With ωB97M-V//r2SCAN+rVV10, we obtain for isopropanol adsorbed on methylated amorphous SiO2 with 2.8 Si-CH3/nm² and 1.4 OH/nm² (model of SiOCH) (surface cell area 1.45 nm²) (remark: not checked against measurements; one patch of a glass that a learned potential made; the slab may have a lower form) a molecular ΔE_ads (negative for binding) of -0.85 eV.